Calculated properties

At the r²SCANh level, Mg6Be6PbSn11P24 in No. 5 shows an E_form of -0.32 eV atom⁻¹.
According to HSE06+D3, Rb2LiAlAs2 in No. 115 has an E_form of -0.72 eV atom⁻¹.